Simulation summary

1. As1 Ga6 Sb5 (Pmm2, orthorhombic): M08-SO (remark: doubtful: the run may have ended in a false, metastable or unconverged electronic or spin state) calculated band gap E_g 0.9 eV